| Crystal | Symmetry | Functional | Remark | Result |
|---|---|---|---|---|
| Ti3Mo2Ni | No. 123 | SevenNet-0 (machine-learned potential) | - | GH 20.21 GPa; Hill-averaged Young's modulus 58.43 GPa; C11 238.2 GPa; C12 159.0 GPa; C13 151.8 GPa; C33 215.3 GPa |
| KNa2Au3AsP | No. 160 | SG4 | - | GH 15.16 GPa; Hill-averaged Young's modulus 39.65 GPa; mixing energy relative to KNa2Au3As2 and KNa2Au3P2 in the R-3m structure 0.595 meV atom⁻¹; Poisson's ratio (Voigt–Reuss–Hill average) 0.308; longitudinal wave velocity of the polycrystalline aggregate 2.785 km/s; polycrystalline shear wave velocity 1.467 km/s |
| Pu2ZnPd3 | R-3m | SevenNet-0 (machine-learned potential) | doubtful: it relaxed to a cell whose proportions differ from the given one's by over 8% | GH 12.61 GPa; Hill-averaged Young's modulus 36.28 GPa; maximum zone-centre phonon frequency ω_max of the modelled cell 192.4 cm⁻¹; mixing energy relative to PuZn2 and PuPd2 in the Fd-3m structure -85.47 meV atom⁻¹; Poisson's ratio (Voigt–Reuss–Hill average) 0.438 |
| ordered Hf1.5Zr0.5Au2In | No. 38 | MACE-MPA-0 (machine-learned potential) | - | GH 40.35 GPa; Hill-averaged Young's modulus 109.6 GPa; maximum zone-centre phonon frequency ω_max of the modelled cell 181.5 cm⁻¹; mixing energy relative to Hf2Au2In and Zr2Au2In in the P42/mnm structure 0.863 meV atom⁻¹; Poisson's ratio (Voigt–Reuss–Hill average) 0.358; longitudinal wave velocity of the polycrystalline aggregate 3.702 km/s |
| KLi2LaI6 | No. 146 | GGA-PBEsol | - | GH 5.43 GPa; Hill-averaged Young's modulus 14.49 GPa; C11 24.34 GPa; C12 14.45 GPa; C13 9.11 GPa; C33 19.09 GPa |
| BaIrRh2In4 | No. 166 | PET-OMat-S (machine-learned potential) | - | GH 35.12 GPa; Hill-averaged Young's modulus 89.11 GPa; C11 144.1 GPa; C12 57.16 GPa; C13 32.38 GPa; C33 79.79 GPa |
| ordered Fr4HgAs0.5P1.5 | No. 6 | PET-MAD-S 1.6 (machine-learned potential) | - | GH 6.61 GPa; Hill-averaged Young's modulus 17.45 GPa; maximum zone-centre phonon frequency ω_max of the modelled cell 335.6 cm⁻¹; mixing energy relative to Fr4HgP2 and Fr4HgAs2 in the R-3m structure -0.452 meV atom⁻¹; Poisson's ratio (Voigt–Reuss–Hill average) 0.320; longitudinal wave velocity of the polycrystalline aggregate 2.025 km/s |
| FeCo4 | No. 164 | EAM (force field) | - | GH 56.28 GPa; Hill-averaged Young's modulus 152.5 GPa; C11 240.2 GPa; C12 161.0 GPa; C13 108.4 GPa; C33 339.9 GPa |
| Rb2K4SbBi | No. 187 | GGA-PBEsol | - | GH 4.79 GPa; Hill-averaged Young's modulus 12.62 GPa; C11 20.13 GPa; C12 12.72 GPa; C13 2.70 GPa |
| CrGeO4 | No. 109 | MACE-MPA-0 (machine-learned potential) | - | GH 100.6 GPa; Hill-averaged Young's modulus 256.0 GPa; C11 371.4 GPa; C12 31.08 GPa; C13 124.4 GPa; C33 408.3 GPa |
| La6CN2O3 | C2/m | MACE-MPA-0 (machine-learned potential) | - | GH 61.24 GPa; Hill-averaged Young's modulus 155.1 GPa; Poisson's ratio (Voigt–Reuss–Hill average) 0.266 |
| In5AsSb4 | Cm | MACE-MPA-0+D3(BJ) (machine-learned potential) | - | GH 17.17 GPa; Hill-averaged Young's modulus 45.83 GPa; Poisson's ratio (Voigt–Reuss–Hill average) 0.334; empirically estimated Vickers hardness 2.593 GPa; longitudinal wave velocity of the polycrystalline aggregate 3.498 km/s; polycrystalline shear wave velocity 1.746 km/s |
| Ba3Mg6Pt3Ag2Au | No. 42 | MACE-MPA-0 (machine-learned potential) | - | GH 19.57 GPa; Hill-averaged Young's modulus 50.83 GPa; maximum zone-centre phonon frequency ω_max of the modelled cell 250.3 cm⁻¹; mixing energy relative to BaMg2PtAu and BaMg2PtAg in the I4mm structure -0.207 meV atom⁻¹; Poisson's ratio (Voigt–Reuss–Hill average) 0.299; longitudinal wave velocity of the polycrystalline aggregate 3.140 km/s |
| ordered Si0.75Ge0.25S2 | No. 1 | PET-MAD-S 1.6+D3(BJ) (machine-learned potential) | - | GH 10.97 GPa; Hill-averaged Young's modulus 27.39 GPa; maximum zone-centre phonon frequency ω_max of the modelled cell 583.6 cm⁻¹; mixing energy relative to SiS2 and GeS2 in the P21/c structure 0.654 meV atom⁻¹; Poisson's ratio (Voigt–Reuss–Hill average) 0.248 |
| Ir2Rh7 | No. 162 | PET-OMat-S (machine-learned potential) | - | GH 156.8 GPa; Hill-averaged Young's modulus 392.6 GPa; C11 494.9 GPa; C12 161.0 GPa; C13 137.2 GPa; C33 514.1 GPa |
| V2WFe4Ga | No. 47 | PET-OMat-S (machine-learned potential) | - | GH 62.37 GPa; Hill-averaged Young's modulus 169.1 GPa; maximum zone-centre phonon frequency ω_max of the modelled cell 277.5 cm⁻¹; Poisson's ratio (Voigt–Reuss–Hill average) 0.355; longitudinal wave velocity of the polycrystalline aggregate 5.349 km/s; polycrystalline shear wave velocity 2.533 km/s |
| Cu4Zn4Al | No. 139 | PET-MAD-S 1.6 (machine-learned potential) | - | GH 40.34 GPa; Hill-averaged Young's modulus 108.1 GPa; C11 202.7 GPa; C12 44.02 GPa; C13 95.30 GPa; C33 141.8 GPa |
| Ga4PBi3 | P-43m | PET-OMat-S (machine-learned potential) | - | GH 20.45 GPa; Hill-averaged Young's modulus 52.43 GPa; C11 59.61 GPa; C12 30.33 GPa; C44 25.58 GPa; Poisson's ratio (Voigt–Reuss–Hill average) 0.282 |
| Co2Si3Ge | Pn-3m | PET-OMat-S (machine-learned potential) | - | GH 63.41 GPa; Hill-averaged Young's modulus 167.6 GPa; maximum zone-centre phonon frequency ω_max of the modelled cell 338.0 cm⁻¹; mixing energy relative to CoSi2 and CoGe2 in the Fm-3m structure 27.74 meV atom⁻¹; Poisson's ratio (Voigt–Reuss–Hill average) 0.321; longitudinal wave velocity of the polycrystalline aggregate 6.536 km/s |
| NbPd3Zn2 | No. 123 | PET-OMAD-S (machine-learned potential) | - | GH 66.56 GPa; Hill-averaged Young's modulus 176.2 GPa; C11 249.6 GPa; C12 106.3 GPa; C13 146.0 GPa; C33 205.8 GPa |
| K2AcBiTe4 | No. 10 | MACE-MPA-0 (machine-learned potential) | - | GH 12.86 GPa; Hill-averaged Young's modulus 32.68 GPa; Poisson's ratio (Voigt–Reuss–Hill average) 0.271; longitudinal wave velocity of the polycrystalline aggregate 2.768 km/s; polycrystalline shear wave velocity 1.552 km/s; Debye temperature ΘD from the average sound velocity 150.6 K |
| La2Rh2Ga | No. 64 | PET-OMat-S (machine-learned potential) | - | GH 15.83 GPa; Hill-averaged Young's modulus 44.58 GPa; Poisson's ratio (Voigt–Reuss–Hill average) 0.408; longitudinal wave velocity of the polycrystalline aggregate 3.528 km/s; polycrystalline shear wave velocity 1.390 km/s; Debye temperature ΘD from the average sound velocity 166.3 K |
| Ba2In3GaO8 | R-3m | r²SCAN | - | GH 25.63 GPa; Hill-averaged Young's modulus 71.94 GPa; Poisson's ratio (Voigt–Reuss–Hill average) 0.404; longitudinal wave velocity of the polycrystalline aggregate 5.012 km/s; polycrystalline shear wave velocity 2.016 km/s; Debye temperature ΘD from the average sound velocity 273.4 K |
| WPt9In2 | P4/mmm | PET-MAD-S 1.6 (machine-learned potential) | - | GH 75.88 GPa; Hill-averaged Young's modulus 200.4 GPa; C11 281.8 GPa; C12 145.2 GPa; C13 139.3 GPa; C33 267.7 GPa |
| MnFe4Al3 | No. 123 | GGA-PBEsol | - | GH 121.1 GPa; Hill-averaged Young's modulus 302.8 GPa; C11 308.4 GPa; C12 154.3 GPa; C13 146.5 GPa; C33 307.8 GPa |
| La2NSeF | C2/m | PET-MAD-S 1.6 (machine-learned potential) | - | GH 28.51 GPa; Hill-averaged Young's modulus 74.19 GPa; Poisson's ratio (Voigt–Reuss–Hill average) 0.301; longitudinal wave velocity of the polycrystalline aggregate 4.143 km/s; polycrystalline shear wave velocity 2.210 km/s; Debye temperature ΘD from the average sound velocity 261.6 K |
| CsRbNbVN4 | No. 216 | BEEF-vdW | - | GH 35.06 GPa; Hill-averaged Young's modulus 93.85 GPa; C11 126.3 GPa; C12 82.06 GPa; C44 47.78 GPa; maximum zone-centre phonon frequency ω_max of the modelled cell 1022 cm⁻¹ |
| Mg6TiO8 | No. 225 | MACE-MPA-0+D3(BJ) (machine-learned potential) | - | GH 102.4 GPa; Hill-averaged Young's modulus 250.7 GPa; C11 262.9 GPa; C12 95.41 GPa; C44 117.2 GPa; Poisson's ratio (Voigt–Reuss–Hill average) 0.224 |
| Ag2In2GeO6 | C2/m | SevenNet-0 (machine-learned potential) | - | GH 24.69 GPa; Hill-averaged Young's modulus 67.71 GPa; Poisson's ratio (Voigt–Reuss–Hill average) 0.371; longitudinal wave velocity of the polycrystalline aggregate 4.484 km/s; polycrystalline shear wave velocity 2.030 km/s; Debye temperature ΘD from the average sound velocity 273.5 K |
| Ta2Nb | No. 139 | MACE-MPA-0 (machine-learned potential) | - | GH 27.14 GPa; Hill-averaged Young's modulus 77.60 GPa; C11 237.1 GPa; C12 159.8 GPa; C13 158.4 GPa; C33 232.6 GPa |
| ordered Li4Sr0.5Ca0.5Bi2 | No. 10 | MACE-MPA-0 (machine-learned potential) | - | GH 22.44 GPa; Hill-averaged Young's modulus 53.09 GPa; maximum zone-centre phonon frequency ω_max of the modelled cell 371.1 cm⁻¹; mixing energy relative to Li4SrBi2 and Li4CaBi2 in the R-3m structure 3.794 meV atom⁻¹; Poisson's ratio (Voigt–Reuss–Hill average) 0.183; longitudinal wave velocity of the polycrystalline aggregate 3.373 km/s |
| Mn3Fe4Co2Ni | No. 47 | PET-OMat-S (machine-learned potential) | - | GH 64.70 GPa; Hill-averaged Young's modulus 149.3 GPa; Poisson's ratio (Voigt–Reuss–Hill average) 0.154; longitudinal wave velocity of the polycrystalline aggregate 4.370 km/s; polycrystalline shear wave velocity 2.795 km/s; Debye temperature ΘD from the average sound velocity 407.2 K |